DFT results

formula & space group & case & theory & remark & result \\
\hline
BaSrTi$_{2}$O$_{6}$ & P4mm, tetragonal & +1.6% biaxial strain in the (001) plane & rigid-ion Morse (force field) & doubtful & energy relative to the unstrained cell 4.343 meV/atom; mean in-plane stress, positive in tension 3.419 GPa \\
CaI$_{2}$ & Pnnm, orthorhombic & +1.6% uniaxial strain along [010] & DFT (LDA) & - & volume 37.9 Å³ per atom \\
Cd$_{2}$Hg$_{2}$S$_{3}$Se & R3m, rhombohedral & - & Stillinger-Weber (force field) & without LO-TO splitting & highest zone-center phonon frequency 364 cm⁻¹ \\
SrCu$_{2}$O$_{2}$ & I4$_{1}$/amd, tetragonal & -0.8% biaxial strain in the (001) plane & DFT-PBE & - & volume 15.0 Å³ per atom \\
PdPt$_{3}$SiGe$_{3}$ & Pm, monoclinic & - & DFT-PBEsol & - & formation energy -0.55 eV per atom \\
InBBi$_{2}$ & R3m, rhombohedral & on the lattice of InBSb2 & DFT (LDA) & - & density of states within about 0.2 eV of the Fermi level 0.236 states/eV per atom; mean Fermi velocity 5.297 10⁵ m/s \\
AlBN2 & Cm & +1% biaxial strain in the (001) plane & DFT-PBE & doubtful & hole mass (harmonic mean over directions) 0.975 m_e \\
Pb$_{2}$SnZrO$_{6}$ & Fm$\bar{3}$m, cubic & - & DFT-r2SCAN & - & volume 13.9 Å³ per atom \\
SnCd$_{3}$Se$_{2}$Te$_{2}$ & C2/m, monoclinic & - & DFT-r2SCAN & - & mean distance from the Cd site to its 6 nearest neighbours 2.975 Å \\
NbZrCN & R3m, rhombohedral & - & DFT-r2SCAN & - & density 7.429 g/cm³; mean distance to the nearest neighbour 2.249 Å; lattice constant a 3.208 Å; lattice constant c 15.81 Å; mean distance from the Nb site to its 6 nearest neighbours 2.248 Å \\
In$_{3}$Ga$_{5}$N$_{4}$As$_{4}$ & P3m1, trigonal & - & DFT-PBE & - & formation energy 0.07 eV per atom \\
Ag$_{2}$O$_{3}$ & Fdd2, orthorhombic & -1.5% uniaxial strain along [001] & GLLB-SC & - & calculated band gap 1.22 eV \\